DFT results

PBEsol predicts that a neutral O vacancy (site 2 of 2) in WO3 (P4/mmm) (under -1% of biaxial strain in the (001) plane, 32-atom cell, W-rich) (remark: doubtful) has a defect formation energy of -0.10 eV.

PBE predicts that a neutral Cl vacancy defect in tetragonal yttrium oxychloride (P4/nmm) (cell size N_atoms = 24) has a largest spin moment on one atom of 0.071 μB.

LDA predicts that In4AlGa3N8 (Pm) has a volume of 13.0 Å³ per atom.

PBEsol gives InAu3 (I4/mmm) a lattice constant a of 4.118 Å, a lattice constant c of 8.436 Å, a density of 16.38 g/cm³, a mean distance to the nearest neighbour of 2.912 Å and a shortest distance between two atoms of 2.912 Å.

PBE predicts that a neutral C vacancy defect in InNbScC (P-6m2) (32 atoms per supercell, pure elements as reference) (remark: doubtful: it includes the strain energy of another functional's geometry) has a defect formation energy of 2.75 eV.

PBEsol predicts that the (11-20) facet of TaNaN2 (R-3m) (9.3 Å thick film) has an electron affinity of 2.36 eV.

PBE gives the (001) surface of RhSi (P21/c) (7.7 Å film) a surface energy of 1.46 J/m².

PBE predicts that a neutral Al-on-Ru antisite defect in Al6Cu2Ru (P-3m1) (cell size N_atoms = 36) has a density of states within about 0.4 eV of the Fermi level of 0.343 states/eV per atom.

PBEsol gives a Zr-for-Y substitution (site 3 of 3) in GaAl2In2Y3N8 (Cm) (1/6 substitution) a lattice constant a of 21.01 Å, a lattice constant b of 3.195 Å, a lattice constant c of 5.606 Å, a mean distance from the doped site to its 6 nearest neighbours of 2.243 Å and a change in volume per atom of -1.766 %.

HSE06@PBE gives the (111) facet of cubic strontium fluoride (10.1 Å thick film) an ionization potential of 9.48 eV. In the lab, SrF2 (Fm-3m) shows an ionisation energy of 10.96 eV (printed as work function, Fermi energy plus half the gap).

r2SCAN predicts that the (11-20) facet of VZrC2 (R-3m) (6.2 Å thick film) has a work function of 3.33 eV.

AM05 gives the (110) facet of IrRuGeSi (P4mm) (4.1 Å thick film) (remark: doubtful: it includes the strain energy of another functional's geometry) a surface energy of 1.69 J/m².